With DFT-PBEsol, we obtain for Co$_{4}$NbTa in F$\bar{4}$3m a ΔE$_{f}$ of -0.23 eV per atom.
Calculations on K2TiMoS6 in P4/mmm (at 6 GPa) with DFT-PBE yield a volume per atom of 20.5 Å³/atom.